Calculated properties

With LAK on r2SCAN geometries, we obtain for an O atom (bonded to 1 In, 1 Ga and 2 Zn at 1.86 to 2.34 Å) in InGaZnO4 in a low-density amorphous state at 4.75 g/cm³ (pristine structure from quench run 8) (remark: such values missed their lab check; a learned potential made the glass) a quadrupole coupling C_Q of ¹⁷O of 2.66 MHz.